Simulation summary

formula & symmetry & functional & result \\
\hline
ScHf2Co3 & P4/mmm & r2SCAN & V_zz(Sc) -0.73 ×10²¹ V/m²; electric field gradient asymmetry η at the scandium nucleus 0.00; magnitude of the Sc quadrupole coupling constant 3.87 MHz; highest pure quadrupole resonance frequency of scandium 0.829 MHz; V_zz(Hf) 2.04 ×10²¹ V/m²; electric field gradient asymmetry η at the hafnium nucleus 0.00 \\
Mn4GeC2As & No. 187 & r2SCAN & net magnetization 0.00 μB/atom \\